Computed values

DFT (PBEsol) gives polar orthorhombic (Pca21) ZrO2 with La on 6.25% of the cation sites, Ti on 3.12% of the cation sites and compensating vacancies on 1.56% of the O sites (stress-free, one quasi-random Zr29La2TiO63 cell, uniform polarization reversal with oxygen crossing the cation planes, through Pbcm) (remark: not checked against measurements) a switching barrier of 121.1 meV per formula unit, an energy of the reversed state relative to the start, with the dopants left in place of 5.1 meV per formula unit and a spontaneous polarization (half the charge switched along c) of 66.5 μC/cm².

DFT (PBEsol) gives Cu at the Σ3 (110) twist grain boundary in bcc Mo (one solute atom per 0.84 nm²) (remark: the same calculation in r2SCAN missed its lab check) a segregation energy from a substitutional site in bulk Mo (negative if bound) (most stable site) of -0.25 eV.

r²SCAN-D4//ωB97X-D3(BJ) gives gaseous RuO2H2 (name: dihydridodioxoruthenium) (remark: not checked against measurements) an adiabatic ionization energy (the cation is rearranged) of 10.15 eV, a vertical electron affinity of 1.37 eV, an adiabatic electron affinity of 2.00 eV and an anion vertical detachment energy of 2.19 eV.

DFT (r2SCAN) gives an In atom (bonded to 4 O; to 6 O without the defect; 2.50 Å from the defect) at interstitial H (charge +1; as a hydroxyl; nearest metals In at 2.5 Å, Zn at 2.5 Å, Zn at 2.5 Å, Ga at 2.7 Å and Ga at 3.0 Å) in amorphous indium gallium zinc oxide with an atomic ratio of In:Ga:Zn = 3:1:2 (remark: not checked against measurements; a learned potential made the glass; without the cell's charged background, about 0.2 eV higher per unit of positive charge; with the core hole its sign may differ) an initial-state In 1s binding-energy shift (relative to its element's mean in the defect-free film) of 0.06 eV and an initial-state In 1s binding-energy shift (relative to the same atom without the defect) of 0.36 eV.

r²SCAN on HSE06 geometries predicts that the Sn–vacancy complex (Sn_Zn–v_Zn) in B4 ZnO (charge +1, spin 1/2, about C1 symmetry, nucleus: Zn with 4 O at 1.97 to 1.98 Å, 3.55 Å from the atom with the most spin) (remark: the isotropic part lacks core polarization) has an isotropic ⁶⁷Zn hyperfine coupling a of -3.98 MHz and an axial ⁶⁷Zn hyperfine coupling b (A∥ = a + 2b) of -0.44 MHz.

r²SCAN on r²SCAN+rVV10 geometries predicts that a free-standing (001) film of 6 cation layers cut from antipolar orthorhombic (Pbca) HfO2 (indexed on a 10.0 × 5.2 × 5.0 Å cell, with 2 HF taken up on each face per 52 Å² cell) (remark: not checked against measurements) has a surface energy (mean of both faces, relative to the crystal and free HF at 0 K) of 0.36 J/m2, an energy relative to the bulk monoclinic (P21/c) phase and free HF at 0 K of 141.6 meV per cation, an energy of the crystal that it was cut from relative to the bulk monoclinic (P21/c) phase of 44.1 meV per cation and an energy change from the bare film (per HF taken up, negative if favorable) of -2.541 eV.

r²SCAN with HSE06 band edges + a polaron self-interaction correction predicts that a substitutional Cl impurity at the O site (Cl_O) in ZrO2 (space group Pca21, No. 29) (on the 4a site with 3 Zr + 1 O neighbours at a mean 2.23 Å) (remark: a charge may not be stable; the host's gap may be too narrow; the carriers probably lie mostly on the host's atoms; this method missed its lab check) has a transition level above valence band (+1/0) of 4.75 eV and a transition level below conduction band (+1/0) of 0.75 eV.

r²SCAN+rVV10 gives an inhibitor layer of pyridine (bound by pyridine → pyridine*) on a-SiO2 with an OH site density of 4.1 sites/nm² (1.45 nm² cell, 0.7 molecules per nm²) (remark: one patch of a glass that a learned potential made; the slab has a lower form; this layer may not form) a highest occupied level of the slab (relative to vacuum) of -7.41 eV and a lowest unoccupied level of the slab (relative to vacuum) of -2.36 eV.

transition-state theory on optB88-vdW//r²SCAN+rVV10 gives the reaction [C2H3O2]* + HfCl4 → Cl* + [C2H3O2]HfCl3* at a full inhibitor layer of acetic acid (bound by AcOH → C2H3O2* + ½ H2; 6.8 per nm²), less one molecule per cell, on Co (0001), bare (1.47 nm² cell, gas at 10 Pa) (remark: not checked against measurements; from a constrained structure, not a true saddle; with estimated vibrations) a Arrhenius activation energy of the reaction from the adsorbed state (250 °C) of 0.38 eV, a log10 of the rate constant of the reaction from the adsorbed state in s⁻¹ (250 °C) of 9.5, a log10 of the reverse rate constant in s⁻¹ (250 °C) of 10.9 and a log10 of the forward rate per site in s⁻¹, ignoring the reverse reaction (250 °C) of 4.1.

DFT (r2SCAN) predicts that phosphorus at the Σ9 (114)[1-10] symmetric tilt grain boundary in fcc iridium (one solute atom per 1.25 nm²) (remark: only its sign was checked against measurements; the parted cell's thin grains changed as it relaxed) has a Rice-Wang change in the work of separation per solute atom (negative if embrittling) (solute left where the cleavage finds it) of -0.95 eV and a change in the work of separation per area (solute left where the cleavage finds it) of -0.12 J/m².

hybrid DFT (HSE06) predicts that the C–N complex (C_Si–N_i) in diamond cubic Si (space group Fd-3m, No. 227) (in its lowest form at each charge) has a relaxation volume (charge 0) of -20.7 Å³, a slope of the formation energy with tensile biaxial strain in the (001) plane (charge 0, minimum over orientations) of 65 meV/%, a slope of the formation energy with tensile biaxial strain in the (001) plane (charge 0, maximum over orientations) of 345 meV/%, a slope of the formation energy with tensile strain under uniaxial stress along [110] (charge 0, minimum over orientations) of 14 meV/% and a slope of the formation energy with tensile strain under uniaxial stress along [110] (charge 0, maximum over orientations) of 227 meV/%.

PBEsol with a finer k-mesh on r²SCAN+rVV10 geometries gives a short-circuited metal-insulator-metal stack (metal: Al(111), insulator: wurtzite Al0.67Sc0.33N(0001)) (8 cation planes thick, ordered alloy with zigzag chains of the rarer cation, fcc Al strained to fit the film, abrupt single-domain model, with 1/3 N removed for each outermost cation at its top interface) (remark: not checked against measurements; an electrode reconstructed) an energy difference between the polarities (polarized up minus down) of 0.26 J/m².

DD-PBE0 gives O vacancy in amorphous In–Ga–Zn–O with a cation ratio In:Ga:Zn of 2:1:2 (remark: a learned potential made the glass; may be too deep; leaves out levels buried in the valence band; some of its traps are shallow in r2SCAN, and may ionise in a larger cell) a standard deviation over sites of the filled Kohn-Sham defect level (charge 0) of 0.39 eV.

RPBE//r²SCAN+rVV10 gives the reaction Al(CO)2* + 3 F* → Al vacancy + AlF3(CO)2(g) at a top Al atom (originally bonded to 5 F) on 5-coordinate surface site on α-AlF3(01-12) (1.92 nm² cell) (remark: not checked against measurements; a state may be metastable) a desorption energy of the etch product of 0.55 eV.

rev-vdW-DF2 predicts that the reaction SiH2F* → SiHF* + H* on Si-terminated IrSi(011) (axes b < a < c) (remark: this method missed its lab check; no saddle, as the path falls straight to the products) has an energy of the proposed path's top above the adsorbed reactant of 0.33 eV.

PBEsol ΔSCF on r²SCAN+rVV10 geometries gives an N atom (bonded to 2 C and Sn; one of 3 alike) of intact adsorbed Sn(NMe2)4 on amorphous Si3N4 (NH2: 4.3 nm⁻², NH: 4.3 nm⁻²) (coverage 0.86 per nm²) (remark: its lab check passed, but had no case like this; one small patch, and a learned potential made the glass; the surface is metastable, as it has a lower form; partly dissociated, with a bond stretched by over 18%; a bond of the surface opens) a core-level N 1s binding energy (from the vacuum level of the adsorbate-free surface, calibrated to one measured line) of 402.55 eV and a core-level N 1s binding-energy shift (relative to the substrate's own line) of 1.39 eV.

r²SCAN+rVV10 gives the removal of one surface atom as Ti(g) on initially bare TiN(111), ending in Ti, after replacing 3.2 N per nm² by 3 Cl each (0.93 nm² cell) (remark: not checked against measurements; an upper bound; r2SCAN+rVV10's magnetism here may be an artefact) a removal energy (at the easiest site found, with any ligands taken from the surface) of 6.56 eV.

B2GP-PLYP-D3(BJ)//ωB97X-D3(BJ) predicts that the gas-phase dissociative electron attachment e⁻ + Ru(allyl)Cl(CO)2 → Ru(allyl)(CO)2⁻ + Cl (remark: not checked against measurements) has a thermochemical threshold energy at 0 K of 0.97 eV.

DFT (r2SCAN) gives w-GaN:In with In at 8.33% of cation sites ((0001) film at -1% biaxial strain, one quasi-random Ga44In4N48 cell) (remark: not checked against measurements) a static permittivity perpendicular to c (at fixed strain) of 9.61 and a static permittivity along c (at fixed strain) of 10.84.

hybrid DFT (HSE06) predicts that TaH2 (space group Fm-3m, No. 225) (r2SCAN structure) has a product ρλ of resistivity and mean free path (constant mean free path) of 7.46 ×10⁻¹⁶ Ω m².

DFT (r2SCAN) predicts that a Ga atom (with a share of the trapped electrons; neighbours O at 1.82, 1.85 and 2.00 Å; nearest metal Ga at 2.53 Å; 1.67 Å from the defect) at an O vacancy (charge 0; the missing O was bonded to 1 In, 2 Ga and 1 Zn; nearest metals Ga at 1.6 Å, Ga at 1.7 Å, Zn at 1.8 Å, In at 2.8 Å and Ga at 3.2 Å) in amorphous indium gallium zinc oxide with an atomic ratio of In:Ga:Zn = 1:3:6 (remark: a learned potential made the glass) has a gain of s electrons in the atom's sphere (relative to the same atom without the defect) of 0.05.

DFT (LDA) predicts that the rutile phase of TiO2 ((100) film strained 50% of the way to the lattice of RhO2, space group Pnnm, the ideal rutile cell's axes) (remark: the same calculation in PBEsol on the r2SCAN+rVV10 structure missed its lab check) has an optical permittivity along a of 7.70, an optical permittivity along b of 7.62 and an optical permittivity along c of 8.91.

harmonic transition-state theory on optB88-vdW//rev-vdW-DF2 predicts that NH2(ads) → NH(ads) + H(ads) on CoSi(100) with mixed Co/Si termination (remark: the same calculation in rev-vdW-DF2 missed its lab check on barriers) has a log10 of the forward rate constant in s⁻¹ (200 °C) of -1.2, a log10 of the forward rate constant in s⁻¹ (300 °C) of 1.4, a log10 of the forward rate constant in s⁻¹ (400 °C) of 3.2 and a log10 of the backward rate constant in s⁻¹ (300 °C, per site at unit coverages) of 5.3.

r²SCAN+rVV10 gives the reaction Si-N + NH3 → Si-NH2 + H-N of one molecule with one Si-N bond in amorphous Si36N22C28H54 (SiCN:H, [H] = 39 at.%) (at one 1.72 Å bond picked as typical, with the attacked Si bonded to 3 N and 1 C, and the leaving N to 1 H and 2 Si at angles of 118° and 128° to the bond) (remark: this method missed its lab check on reaction energies; the glass is a bond-switching model; other bonds change too) a free energy of reaction (each gas at 1 bar, 25 °C) of 1.31 eV, a free energy of reaction (each gas at 1 bar, 400 °C) of 1.95 eV and a free energy of reaction (each gas at 1 bar, 900 °C) of 2.77 eV.